Simulation summary

GGA-PBEsol gives InAl3BAs5 in Cm a formation enthalpy of -0.20 eV per atom.